Computed values

[r2SCAN] ZrP₂O₆F₂ in P-3m1: calculated smallest valence-to-conduction band gap at the same k-point = 4.801 eV
[r2SCAN] Fe₄Pd in C2/m: ⟨dNN⟩ (Fe site, 12-fold coordination) = 2.649 Å
[PET-OMAD-S (machine-learned potential)] Cu₄RhSc₅ in P4/mmm: formation energy = -0.42 eV/atom
[BEEF-vdW] MoSrS₃ in Pm-3m, at a pressure of 3 GPa: N(E) within ~0.2 eV of EF = 0.534 states/eV per atom